We ran rev-vdW-DF2 on the reaction Ti(CH3)CpCl2* → TiCpCl2* + CH3* on Al-terminated γ-TiAl(110) (remark: this method missed its lab check; the barrier may be far too high, as the path may not begin at the reactant's lowest pose; DFT didn't follow the whole path) and found that its activation barrier from the adsorbed reactant is 0.58 eV.
When gaseous SnClI3 (name: chlorotriiodotin) is calculated with PBE0-D3(BJ)//ωB97X-D3(BJ) (remark: not checked against measurements), the vertical ionization energy is 9.39 eV, the adiabatic ionization energy is 9.23 eV and the adiabatic electron affinity is 2.82 eV.
We ran DFT (r2SCAN) on Zn-doped wurtzite GaN with 18.8% cation substitution and compensating N vacancies on 6.25% of N sites (fully relaxed, single Ga₃₉Zn₉N₄₅ SQS, single domain) (remark: the same calculation in r2SCAN+rVV10 missed its lab check) and found that its piezoelectric constant d33 is 3.6 pm/V, its piezoelectric constant d31 is -1.9 pm/V, its piezoelectric constant d15 is -3.6 pm/V and its piezoelectric constant d33,f of a clamped film (along c) is 2.53 pm/V.
We ran DD-RSH-CAM on Ga_Zr in ordered Hf₀.₅Zr₀.₅O₂ (space group P1̄) (atomically ordered alloy) (remark: this method missed its lab check) and found that its transition level above valence band (+1/-1) is 1.88 eV and its transition level below conduction band (+1/-1) is 4.64 eV.
When the decomposition of surface-bound NH₂N to surface-bound NH₂ and nitrogen adatom on Ru(101̄1) is calculated with RPBE//rev-vdW-DF2 (remark: not checked against measurements), the reaction energy (each species adsorbed separately) is -1.68 eV.
When a Hf atom (bonded to 6 O at 2.01 to 2.40 Å; 5.9 Å into the amorphous Hf0.5Zr0.5O2 from the interface) in a stack of amorphous Hf₀.₅Zr₀.₅O₂ film on amorphous SiO₂ is calculated with PBEsol ΔSCF on HSE06 geometries (remark: atoms' shifts narrowly missed their lab check; one small model of the interface; the frozen core made Hf's shifts 21% too large in test molecules), the core-level Hf 4f binding-energy shift (relative to the mean line inside the amorphous Hf0.5Zr0.5O2) is -0.21 eV, the initial-state part of the Hf 4f shift (relative to the mean line inside the amorphous Hf0.5Zr0.5O2) is -0.21 eV and the final-state (screening) part of the Hf 4f shift (relative to the mean line inside the amorphous Hf0.5Zr0.5O2) is 0.00 eV.
We ran B3LYP-D4/C-PCM on rupture of the Si–O bond of SiF₃-OSi(OH)₃ (a molecular model of SiO₂) by H₂PO₄⁻-assisted water attack in aqueous medium (1 M etchant, 3 more waters treated explicitly, associative channel) (remark: this method missed its lab check; a lower path may exist) and found that its Gibbs energy rise at 25 °C (between the two points that set ωB97M-V's barrier) is 43.3 kJ/mol.
When wurtzite ZnO alloyed with Mg at 16.7% of the cation sites (Zn₄₀Mg₈O₄₈ SQS (one configuration), (0001) film strained biaxially by +3%, homogeneous +P to -P or reverse switching through the layered hexagonal structure) is calculated with r2SCAN+rVV10, the spontaneous polarization (half the charge switched along c) is 69.9 μC/cm², the mean travel of the anions relative to the cations is 1.001 Å and the effective charge of an anion over its travel is -2.09 e.
We ran HSE06-D3//r2SCAN+rVV10 on the SF₆/InP(110) adsorption system with a bare substrate (coverage 0.68 per nm², reacted: split into SF3 (unbound), 2 × F (on In) and F (on P), 3 S-F bonds opened) (remark: the same calculation in r2SCAN+rVV10 missed its lab check; other products may be lower) and found that its reactive adsorption energy from the gas (negative if exothermic) is -2.42 eV.
When gaseous Ta(NtBu)(NEt2) (name: (tert-butylimido)(diethylamido)tantalum) is calculated with B2GP-PLYP-D3(BJ)//ωB97X-D3(BJ) (remark: not checked against measurements), the vertical ionization energy is 5.91 eV, the adiabatic ionization energy (the cation is rearranged) is 5.66 eV, the vertical electron affinity is 0.24 eV, the adiabatic electron affinity is 0.49 eV and the anion vertical detachment energy is 0.96 eV.
We ran LAK on r2SCAN geometries on an O atom (bonded to 2 In and 1 Ga; 2.64 Å from the defect) at interstitial H (charge -1; as H on metal; nearest metals Zn at 1.7 Å, In at 2.1 Å, Zn at 2.9 Å, In at 2.9 Å and Ga at 3.3 Å) in InGaZnO₄ in a low-density amorphous state at 4.75 g/cm³ (remark: such values missed their lab check; a learned potential made the glass; usually not the lowest form at this charge) and found that its quadrupole coupling C_Q of ¹⁷O is 4.83 MHz.
When O on N's site next to a vacancy of N in wurtzite AlN (space group P63mc) (charge -2, atom: O with 3 Al at 1.80 to 1.90 Å, part of the defect) is calculated with DFT (r2SCAN), the Bader charge of O (ground state) is -1.74 e.